ωB97M-V//ωB97X-D3(BJ) gives the gas-phase ion-pair formation e⁻ + Mg(SiMe3)Cl → Mg(SiMe3)⁺ + Cl⁻ + e⁻ (remark: not checked against measurements) a thermochemical threshold energy at 0 K of 7.00 eV.
CCSD(T)//ωB97X-D3(BJ) predicts that the gas-phase dissociative ionization e⁻ + Pd(CO)3 → Pd(CO)2⁺ + CO + 2 e⁻ (remark: not checked against measurements; a large triples correction) has a thermochemical threshold energy at 0 K of 9.13 eV.
ωB97M-V//ωB97X-D3(BJ) gives the gas-phase dissociative electron attachment e⁻ + Hf(SiH3)(NMe2)3 → Hf(SiH3)(NMe2)2⁻ + NMe2 (remark: not checked against measurements; a ground state's spin is unsure; spin-contaminated) a thermochemical threshold energy at 0 K of 4.06 eV.
B2GP-PLYP-D3(BJ)//ωB97X-D3(BJ) gives the gas-phase ion-pair formation e⁻ + Nb(O)HEt2 → Nb(O)HEt⁻ (rearranged) + C2H5⁺ + e⁻ (remark: not checked against measurements) a thermochemical threshold energy at 0 K of 10.04 eV.
B2GP-PLYP-D3(BJ)//ωB97X-D3(BJ) gives the gas-phase dissociative ionization e⁻ + Hf(NMe2)3(O2CH) → Hf(NMe2)2(O2CH)⁺ + NMe2 + 2 e⁻ (remark: not checked against measurements) a thermochemical threshold energy at 0 K of 9.31 eV.
PBE0-D3(BJ)//ωB97X-D3(BJ) gives the gas-phase dissociative electron attachment e⁻ + WCl5(NHtBu) → WCl5 + NHtBu⁻ (remark: not checked against measurements) a thermochemical threshold energy at 0 K of 1.55 eV.
r2SCAN-D4//ωB97X-D3(BJ) gives the gas-phase ion-pair formation e⁻ + SnCl3(hfac) → SnCl2(hfac)⁺ + Cl⁻ + e⁻ (hfac: hexafluoroacetylacetonato) (remark: not checked against measurements) a thermochemical threshold energy at 0 K of 7.38 eV.
B2GP-PLYP-D3(BJ)//ωB97X-D3(BJ) predicts that the gas-phase ion-pair formation e⁻ + VH(vinyl)3 → VH(vinyl)2⁺ (rearranged) + C2H3⁻ + e⁻ (remark: not checked against measurements) has a thermochemical threshold energy at 0 K of 7.48 eV.
ωB97M-V//ωB97X-D3(BJ) gives the gas-phase dissociative ionization e⁻ + V(NMe2)3 → V(NMe2)2 + NMe2⁺ (rearranged) + 2 e⁻ (remark: not checked against measurements) a thermochemical threshold energy at 0 K of 8.79 eV.
B2GP-PLYP-D3(BJ)//ωB97X-D3(BJ) predicts that the gas-phase dissociative ionization e⁻ + HfCl3(hmds) → HfCl2(hmds)⁺ (rearranged) + Cl + 2 e⁻ (hmds: bis(trimethylsilyl)amido) (remark: not checked against measurements) has a thermochemical threshold energy at 0 K of 10.68 eV.
PBE0-D3(BJ)//ωB97X-D3(BJ) predicts that the gas-phase dissociative electron attachment e⁻ + AlMe2(iPr-amd) → AlMe(iPr-amd) + CH3⁻ (iPr-amd: N,N'-diisopropylacetamidinato) (remark: not checked against measurements) has a thermochemical threshold energy at 0 K of 3.60 eV.
ωB97M-V//ωB97X-D3(BJ) predicts that the gas-phase dissociative ionization e⁻ + LaCl2(OEt) → LaCl(OEt)⁺ + Cl + 2 e⁻ (remark: not checked against measurements) has a thermochemical threshold energy at 0 K of 10.58 eV.